compound & space group & system & method & remark & E$_{surf}$ [J m-2] \\
\hline
LaPt3Al2 & Cmcm & (110) surface, 6.3 Å film & rev-vdW-DF2 & doubtful: it includes the strain energy of another functional's geometry & 1.71 \\
Ba1 Bi2 Mn2 & I4/mmm & (1 0 0) surface plane, film thickness 6.8 Å & MACE-MPA-0 (machine-learned potential) & not the ground state & 0.53 \\
H1 Li1 Pd1 & P4/mmm & (1 1 0) surface plane, film thickness 9.7 Å & WC & doubtful: it includes the strain energy of another functional's geometry & 1.16 \\
Ge1 In4 S3 & Pmmn & (1 0 0) surface plane, film thickness 13.9 Å & DFT-r2SCAN & - & 0.30 \\
Mn3 Pd7 & C2/m & (1 0 0) surface plane, film thickness 6.8 Å & DFT-PBEsol & not the ground state & 1.88 \\
Au3 Mn1 & P6$_{3}$/mmc & (0001) surface plane, film thickness 7.0 Å & DFT-PBEsol & not the ground state & 1.10 \\
ordered Cd$_{0.5}$Zn$_{0.5}$S & Pna2$_{1}$ & (0 1 0) surface plane, film thickness 11.9 Å & HISS & doubtful: it includes the strain energy of another functional's geometry & 0.44 \\
Cu1 Pd2 Zr1 & I4/mmm & (1 0 0) surface plane, film thickness 7.9 Å & EAM (force field) & - & 1.78 \\